* wurtzite-structure GaN containing 4.17 at.% magnesium and 4.17 at.% tin relative to total cations, zero external stress, random alloy modelled by one Ga$_{44}$Mg$_{2}$Sn$_{2}$N$_{48}$ SQS: r2SCAN+rVV10 mean Bader charge of Ga 1.66 e, mean Bader charge of Mg 1.69 e, mean Bader charge of Sn 2.04 e, mean Bader charge of N -1.68 e
* Ga-substituted polar orthorhombic ZrO$_{2}$ with Ga on 6.25% of cation sites and 1.56% of the O sites vacant to compensate it, (111) thin film under +2% biaxial strain, one quasirandom Zr$_{30}$Ga$_{2}$O$_{63}$ supercell: r2SCAN+rVV10 mean Bader charge of Ga 2.00 e, mean Bader charge of Zr 2.69 e, mean Bader charge of O -1.34 e
* wurtzite GaN with 8.33% In on the cation sublattice, (0001) thin film under +1% biaxial strain, one quasirandom Ga$_{44}$In$_{4}$N$_{48}$ supercell: r2SCAN+rVV10 mean Bader charge of Ga 1.66 e, mean Bader charge of In 1.58 e, mean Bader charge of N -1.65 e
* Lu-substituted GaN in the layered hexagonal phase, kept flat, with Lu at 16.7% cation-site occupancy, epitaxially strained to the (0001) plane of the wurtzite phase at -1% biaxial strain, single Ga$_{40}$Lu$_{8}$N$_{48}$ SQS: r2SCAN+rVV10 mean Bader charge of Ga 1.67 e, mean Bader charge of Lu 1.96 e, mean Bader charge of N -1.71 e
* cubic zinc-blende GaN with 16.7% of the cations substituted by Dy, zero external stress, random alloy modelled by one Ga$_{40}$Dy$_{8}$N$_{48}$ SQS: r2SCAN+rVV10 mean Bader charge of Ga 1.63 e, mean Bader charge of Dy 1.88 e, mean Bader charge of N -1.67 e
* wurtzite GaN with 8.33% In on the cation sublattice, zero external stress, random alloy modelled by one Ga$_{44}$In$_{4}$N$_{48}$ SQS: r2SCAN+rVV10 mean Bader charge of Ga 1.66 e, mean Bader charge of In 1.58 e, mean Bader charge of N -1.66 e
* Fm3̄m GaN with oxygen on 12.5% of its anion sites and charge-compensating vacancies on 4.17% of its cation sites, σ = 0, Ga$_{46}$N$_{42}$O$_{6}$ supercell: r2SCAN+rVV10 mean Bader charge of Ga 1.77 e, mean Bader charge of N -1.74 e, mean Bader charge of O -1.37 e
* Y-substituted GaN in the layered hexagonal phase, kept flat, with Y at 8.33% cation-site occupancy, epitaxially strained to the (0001) plane of the wurtzite phase at +3% biaxial strain, single Ga$_{44}$Y$_{4}$N$_{48}$ SQS: r2SCAN+rVV10 mean Bader charge of Ga 1.69 e, mean Bader charge of Y 2.00 e, mean Bader charge of N -1.71 e
* wurtzite GaN with 16.7% Y on the cation sublattice, (0001) thin film under +2% biaxial strain, one quasirandom Ga$_{40}$Y$_{8}$N$_{48}$ supercell: r2SCAN+rVV10 mean Bader charge of Ga 1.63 e, mean Bader charge of Y 2.01 e, mean Bader charge of N -1.69 e
* polar Pca2₁ phase of ZrO$_{2}$ with 6.25 cat.% Ga and 6.25 cat.% Nb, zero external stress, random alloy modelled by one Zr$_{28}$Ga$_{2}$Nb$_{2}$O$_{64}$ SQS: r2SCAN+rVV10 mean Bader charge of Ga 2.02 e, mean Bader charge of Zr 2.69 e, mean Bader charge of Nb 2.88 e, mean Bader charge of O -1.33 e
* wurtzite Ga$_{0.75}$Sc$_{0.25}$N with 16.7% Al on the cation sublattice, zero external stress, random alloy modelled by one Ga$_{28}$Sc$_{12}$Al$_{8}$N$_{48}$ SQS: r2SCAN+rVV10 mean Bader charge of Ga 1.65 e, mean Bader charge of Al 2.49 e, mean Bader charge of Sc 1.89 e, mean Bader charge of N -1.85 e
* rocksalt GaN co-doped with 4.17% Mg on the cation sublattice and 4.17% O on the anion sublattice, zero external stress, random alloy modelled by one Ga$_{46}$Mg$_{2}$N$_{46}$O$_{2}$ SQS: r2SCAN+rVV10 mean Bader charge of Ga 1.76 e, mean Bader charge of Mg 1.73 e, mean Bader charge of O -1.45 e, mean Bader charge of N -1.78 e